Q: What does PBE+U give for CaBi2V2O9 (calcium bismuth vanadium oxide) (space group Aea2)?
A: The V/N is 13 Å3/atom.

Q: What does r²SCAN give for BaFeBO4 (space group Cccm)?
A: The magnetization M is 0.0 Bohr magnetons per atom.

Q: What does PET-OMAD-S (machine-learned potential) give for Ta5NbRu6 (space group C2/m)?
A: The V/N is 15 Å3/atom.

Q: What does r²SCAN give for Ba4InNbO8 (barium indium niobium oxide) (space group C2/m) (+1% (100) biaxial strain)?
A: The strain energy is 1.736 meV/atom and the average in-plane normal stress (+ tensile, − compressive) is 1.877 GPa.

Q: What does MACE-MPA-0 (machine-learned potential) give for La2LuAl3O9 (lanthanum lutetium aluminum oxide) (space group P-3m1)?
A: The ΔHf is -3.4 eV atom⁻¹.

Task: estimate the SevenNet-0 (machine-learned potential) result for Ga6P4AsSb (space group Cm).
Answer: V/N 22 Å3/atom

Task: estimate the rev-vdW-DF2 result for Ge2SSe (space group Amm2).
Answer: electron band mass 0.25 m₀

Task: estimate the r²SCAN result for In2Al2AsSb3 (space group Imm2) (at 0.5 gigapascals).
Answer: unit-cell parameter a 5.700 angstrom, cell length b 5.801 angstrom, length of lattice vector c 11.98 angstrom, D_calc 6.066 g cm⁻³ and average distance from each atom to its closest neighbor 2.746 angstrom

Q: What does GGA-PBEsol give for Cu2GaAlO4 (space group Pnnm) (-1.5% biaxial strain in the (001) plane)?
A: The computed minimum vertical band gap is 1.636 eV.

Q: What does GGA-PBEsol give for RuCo4Ni2 (space group Cm) (-0.8% biaxial strain in the (010) plane)?
A: The V/N is 11 Å3/atom.

Task: estimate the GGA-PBE result for a two-dimensional structure of WMoTe4 (tungsten molybdenum telluride) (biaxially strained in plane by -1.6%).
Answer: lowest zone-center optical phonon frequency (negative if imaginary) 74.70 cm⁻¹

Q: What does GGA-PBE give for LiPbTiH6 (lithium lead titanium hydride) (space group F-43m) (-1% (001) biaxial strain)?
A: The electronic DOS in a window of about ±0.2 eV centered on the Fermi energy is 0.413 states/eV per atom, the maximum local spin moment is 0.231 μ_B, the strain energy is 0.509 meV/atom and the average in-plane normal stress (+ tensile, − compressive) is -0.743 GPa.